At the r²SCAN+rVV10 level, Y$_4$As$_2$PTe [P2/m] shows an average QTAIM atomic volume of Y of 15.7 Å3, an average QTAIM atomic volume of As of 33.6 Å3, an average QTAIM atomic volume of P of 32.9 Å3 and an average QTAIM atomic volume of Te of 37.5 Å3. According to r²SCAN, Y$_2$Ru$_2$Sn$_2$C [C2/m] has an average QTAIM atomic volume of Y of 16.2 Å3, an average QTAIM atomic volume of Ru of 20.6 Å3, an average QTAIM atomic volume of Sn of 26.8 Å3 and an average QTAIM atomic volume of C of 13.0 Å3. According to r²SCAN, La2AgAu [Pm] has an average QTAIM atomic volume of La of 25.1 Å3, an average QTAIM atomic volume of Ag of 29.7 Å3 and an average QTAIM atomic volume of Au of 32.8 Å3. At the r²SCAN level, CuSeS [Pmn2$_1$] shows an average QTAIM atomic volume of Cu of 11.5 Å3, an average QTAIM atomic volume of Se of 22.1 Å3 and an average QTAIM atomic volume of S of 20.2 Å3. According to r²SCAN, CaSnO$_3$ [I4/mcm] has an average QTAIM atomic volume of Ca of 12.4 Å3, an average QTAIM atomic volume of Sn of 9.3 Å3 and an average QTAIM atomic volume of O of 13.7 Å3. According to r²SCAN+rVV10, K2NaIBr6 [P-1] has an average QTAIM atomic volume of K of 22.7 Å3, an average QTAIM atomic volume of Na of 10.2 Å3, an average QTAIM atomic volume of I of 31.3 Å3 and an average QTAIM atomic volume of Br of 39.6 Å3. At the r²SCAN level, La$_8$RuRh$_2$ [C2/m] shows an average QTAIM atomic volume of La of 33.5 Å3, an average QTAIM atomic volume of Ru of 33.3 Å3 and an average QTAIM atomic volume of Rh of 33.2 Å3. At the r²SCAN level, YPd$_3$B [P4mm] shows an average QTAIM atomic volume of Y of 14.2 Å3, an average QTAIM atomic volume of Pd of 18.5 Å3 and an average QTAIM atomic volume of B of 8.2 Å3. At the r²SCAN+rVV10 level, La$_2$RhTe [R$\bar{3}$m] shows an average QTAIM atomic volume of La of 23.4 Å3, an average QTAIM atomic volume of Rh of 31.6 Å3 and an average QTAIM atomic volume of Te of 41.0 Å3. According to r²SCAN, Sc$_4$CoCu$_2$Zn [R$\bar{3}$m] has an average QTAIM atomic volume of Sc of 11.6 Å3, an average QTAIM atomic volume of Co of 22.6 Å3, an average QTAIM atomic volume of Cu of 22.1 Å3 and an average QTAIM atomic volume of Zn of 23.0 Å3. At the r²SCAN+rVV10 level, Ag2CeK2Se4 [C2/m, no. 12] shows an average QTAIM atomic volume of K of 21.3 Å3, an average QTAIM atomic volume of Ag of 20.2 Å3, an average QTAIM atomic volume of Ce of 19.4 Å3 and an average QTAIM atomic volume of Se of 34.1 Å3. According to r²SCAN, CaPd$_2$Zn$_9$ [I4$_1$/amd] has an average QTAIM atomic volume of Ca of 14.5 Å3, an average QTAIM atomic volume of Pd of 19.3 Å3 and an average QTAIM atomic volume of Zn of 15.2 Å3. At the r²SCAN+U level, Zn$_3$CoO$_4$ [Pmn2$_1$] shows an average QTAIM atomic volume of Zn of 10.5 Å3, an average QTAIM atomic volume of Co of 11.1 Å3 and an average QTAIM atomic volume of O of 13.1 Å3. At the r²SCAN+rVV10 level, NdAuSb2 [P4/nmm] shows an average QTAIM atomic volume of Nd of 20.4 Å3, an average QTAIM atomic volume of Au of 22.1 Å3 and an average QTAIM atomic volume of Sb of 28.9 Å3. At the r²SCAN+U level, Mn$_4$FeO$_8$ [C2/m] shows an average QTAIM atomic volume of Mn of 8.1 Å3, an average QTAIM atomic volume of Fe of 7.7 Å3 and an average QTAIM atomic volume of O of 13.9 Å3. According to r²SCAN+U+rVV10, C$_{14}$H$_{30}$CoN$_2$O$_{16}$ [P$\bar{1}$] has an average QTAIM atomic volume of N of 10.1 Å3, an average QTAIM atomic volume of H of 3.1 Å3, an average QTAIM atomic volume of Co of 9.5 Å3, an average QTAIM atomic volume of C of 7.8 Å3 and an average QTAIM atomic volume of O of 16.5 Å3.